DFT results

We ran DFT (r2SCAN) on La2Ag3In4Ga (P-4m2) and found that its interband ε2 at 0.5 eV is 72, its interband ε2 at 0.75 eV is 33, its interband ε2 at 1 eV is 22, its interband ε2 at 1.25 eV is 20, its interband ε2 at 1.5 eV is 27 and its interband ε2 at 2 eV is 17.

When YPd4Ga8 (I4/mmm) is calculated with DFT (r2SCAN), the interband ε2 at 0.5 eV is 79, the interband ε2 at 0.75 eV is 44, the interband ε2 at 1 eV is 33, the interband ε2 at 1.25 eV is 30, the interband ε2 at 1.5 eV is 29 and the interband ε2 at 2 eV is 26.

We ran DFT (r2SCAN) on TiPt5Al (P4/mmm) and found that its interband ε2 at 0.5 eV is 8.3, its interband ε2 at 0.75 eV is 9.6, its interband ε2 at 1 eV is 17, its interband ε2 at 1.25 eV is 28, its interband ε2 at 1.5 eV is 33 and its interband ε2 at 2 eV is 47.

When Y6ScTe8 (Fm-3m) is calculated with r2SCAN+rVV10, the interband ε2 at 3 eV is 5.3 and the interband ε2 at 5 eV is 9.2.

We ran DFT (r2SCAN) on tetragonal NaCaRh₄Ge₄ (P4/mmm, no. 123) and found that its interband ε2 at 0.5 eV is 29, its interband ε2 at 0.75 eV is 27, its interband ε2 at 1 eV is 17, its interband ε2 at 1.25 eV is 14, its interband ε2 at 1.5 eV is 13 and its interband ε2 at 2 eV is 20.

When tetragonal Ba₂Pd₄CuSb₃ (P-4m2, no. 115) is calculated with DFT (r2SCAN), the interband ε2 at 0.5 eV is 48, the interband ε2 at 0.75 eV is 28, the interband ε2 at 1 eV is 17, the interband ε2 at 1.25 eV is 14, the interband ε2 at 1.5 eV is 14 and the interband ε2 at 2 eV is 11.

We ran DFT (r2SCAN) on tetragonal Ba₂Pd₄GaSn₃ (P-4m2, no. 115) and found that its interband ε2 at 0.5 eV is 78, its interband ε2 at 0.75 eV is 53, its interband ε2 at 1 eV is 33, its interband ε2 at 1.25 eV is 23, its interband ε2 at 1.5 eV is 20 and its interband ε2 at 2 eV is 9.4.

We ran DFT (r2SCAN) on tetragonal Ir₅BeGa₄ (P4/mmm, no. 123) and found that its interband ε2 at 3 eV is 14 and its interband ε2 at 5 eV is 8.2.

We ran DFT (r2SCAN) on monoclinic Y₃Pt₇Si₄ (C2/m, no. 12) and found that its interband ε2 at 3 eV is 14 and its interband ε2 at 5 eV is 7.9.

We ran DFT (r2SCAN) on monoclinic ScMgAu₆ (C2/m, no. 12) and found that its interband ε2 at 0.5 eV is 74, its interband ε2 at 0.75 eV is 43, its interband ε2 at 1 eV is 34, its interband ε2 at 1.25 eV is 26, its interband ε2 at 1.5 eV is 27 and its interband ε2 at 2 eV is 19.

When orthorhombic RhPt₅In₂ (Pbam, no. 55) is calculated with DFT (r2SCAN), the interband ε2 at 0.5 eV is 34, the interband ε2 at 0.75 eV is 37, the interband ε2 at 1 eV is 33, the interband ε2 at 1.25 eV is 28, the interband ε2 at 1.5 eV is 25 and the interband ε2 at 2 eV is 39.

When orthorhombic Ba₂AgAs₃ (Fmmm, no. 69) is calculated with r2SCAN+rVV10, the interband ε2 at 3 eV is 11 and the interband ε2 at 5 eV is 6.5.

When Y6PtS5 (C2/m) is calculated with DFT (r2SCAN), the interband ε2 at 3 eV is 3.0 and the interband ε2 at 5 eV is 4.6.

When orthorhombic SrCuZn₂Ga (Imm2, no. 44) is calculated with DFT (r2SCAN), the interband ε2 at 3 eV is 4.6 and the interband ε2 at 5 eV is 4.9.

When orthorhombic La₃NiPt₃ (Imm2, no. 44) is calculated with DFT (r2SCAN), the interband ε2 at 0.5 eV is 53, the interband ε2 at 0.75 eV is 40, the interband ε2 at 1 eV is 22, the interband ε2 at 1.25 eV is 18, the interband ε2 at 1.5 eV is 20 and the interband ε2 at 2 eV is 17.

When hexagonal PdIn₂Ga₃ (P6₃/mmc, no. 194) is calculated with DFT (r2SCAN), the interband ε2 at 3 eV is 9.5 and the interband ε2 at 5 eV is 4.1.

We ran r2SCAN+rVV10 on trigonal AuTeSe (P3m1, no. 156) and found that its interband ε2 at 3 eV is 4.5 and its interband ε2 at 5 eV is 3.7.

When orthorhombic YRuGe (Pnma, no. 62) is calculated with DFT (r2SCAN), the interband ε2 at 0.5 eV is 44, the interband ε2 at 0.75 eV is 27, the interband ε2 at 1 eV is 23, the interband ε2 at 1.25 eV is 26, the interband ε2 at 1.5 eV is 22 and the interband ε2 at 2 eV is 16.

We ran DFT (r2SCAN) on tetragonal Zr₂PdGa₈ (P4/mmm, no. 123) and found that its interband ε2 at 0.5 eV is 113, its interband ε2 at 0.75 eV is 60, its interband ε2 at 1 eV is 40, its interband ε2 at 1.25 eV is 32, its interband ε2 at 1.5 eV is 27 and its interband ε2 at 2 eV is 21.

When NdRe₂ Laves phase is calculated with DFT (r2SCAN), the interband ε2 at 3 eV is 19 and the interband ε2 at 5 eV is 11.

When Au2InGaSe4 (I-4) is calculated with r2SCAN+rVV10, the interband ε2 at 3 eV is 6.9 and the interband ε2 at 5 eV is 7.0.

When tetragonal SrGeP (P4/nmm, no. 129) is calculated with r2SCAN+rVV10, the interband ε2 at 0.5 eV is 0.80, the interband ε2 at 0.75 eV is 0.27, the interband ε2 at 1 eV is 1.2, the interband ε2 at 1.25 eV is 1.5, the interband ε2 at 1.5 eV is 2.3 and the interband ε2 at 2 eV is 10.

When orthorhombic Sr₃Ir₂Sb₃ (Cmcm, no. 63) is calculated with r2SCAN+rVV10, the interband ε2 at 0.5 eV is 47, the interband ε2 at 0.75 eV is 22, the interband ε2 at 1 eV is 17, the interband ε2 at 1.25 eV is 13, the interband ε2 at 1.5 eV is 13 and the interband ε2 at 2 eV is 10.

We ran DFT (r2SCAN) on hexagonal Sc₆MnGa₂ (P-62m, no. 189) and found that its interband ε2 at 3 eV is 12 and its interband ε2 at 5 eV is 5.6.